1. Heusler Co2NbGa: DFT-r2SCAN calculated VBM-to-CBM gap of the insulating spin channel 0.85 eV
2. NiMn7(PO4)12 [P1]: r2SCAN+U calculated VBM-to-CBM gap of the insulating spin channel 2.28 eV
3. Ag2Ni2AsO6 [C2/m]: r2SCAN+U calculated VBM-to-CBM gap of the insulating spin channel 2.15 eV
4. AgCuNi2F8 [Cmmm]: r2SCAN+U calculated VBM-to-CBM gap of the insulating spin channel 3.89 eV
5. Eu2VMoO8 [I-4]: DFT-r2SCAN calculated VBM-to-CBM gap of the insulating spin channel 3.54 eV
6. K6SnF12 [R-3]: DFT-r2SCAN calculated VBM-to-CBM gap of the insulating spin channel 6.21 eV
7. K7N12Cl [R-3]: DFT-r2SCAN calculated VBM-to-CBM gap of the insulating spin channel 5.38 eV
8. Rb3U2PuS6 [C2/m]: r2SCAN+rVV10 calculated VBM-to-CBM gap of the insulating spin channel 3.27 eV
9. Cu3GeO4 [Cm]: DFT-r2SCAN calculated VBM-to-CBM gap of the insulating spin channel 0.66 eV
10. Sr2EuReO6 [P21/c]: DFT-r2SCAN calculated VBM-to-CBM gap of the insulating spin channel 3.26 eV
11. KBaRu2O8 [C2/m]: DFT-r2SCAN calculated VBM-to-CBM gap of the insulating spin channel 3.10 eV
12. Ba2ScO4 [I4/mmm]: DFT-r2SCAN calculated VBM-to-CBM gap of the insulating spin channel 4.45 eV
13. Cs5U2F12 [C2/m]: r2SCAN+U calculated VBM-to-CBM gap of the insulating spin channel 6.43 eV
14. PtGaO4 [I41md]: DFT-r2SCAN calculated VBM-to-CBM gap of the insulating spin channel 1.98 eV
15. Ba2BiMnTe5 [Cmc21]: r2SCAN+rVV10 calculated VBM-to-CBM gap of the insulating spin channel 1.75 eV
16. Tl3InNp2S6 [C2/m]: r2SCAN+rVV10 calculated VBM-to-CBM gap of the insulating spin channel 1.36 eV
17. CuMnBr5 [C2/c]: r2SCAN+U+rVV10 calculated VBM-to-CBM gap of the insulating spin channel 3.39 eV
18. Ba2YTiO6 [Fm-3m]: DFT-r2SCAN calculated VBM-to-CBM gap of the insulating spin channel 3.88 eV
19. Ba2MnScO6 [Fm-3m]: r2SCAN+U calculated VBM-to-CBM gap of the insulating spin channel 2.79 eV
20. EuPd2(SO4)4 [C2/m]: DFT-r2SCAN calculated VBM-to-CBM gap of the insulating spin channel 2.44 eV
21. K3Cu2CoF9 [P4/mmm]: r2SCAN+U calculated VBM-to-CBM gap of the insulating spin channel 3.37 eV
22. Rb5US6 [C2/m]: r2SCAN+rVV10 calculated VBM-to-CBM gap of the insulating spin channel 1.53 eV
23. RuTaO4 [I41md]: DFT-r2SCAN calculated VBM-to-CBM gap of the insulating spin channel 1.83 eV
24. Eu3Zr(PO4)4 [Cm]: DFT-r2SCAN calculated VBM-to-CBM gap of the insulating spin channel 4.33 eV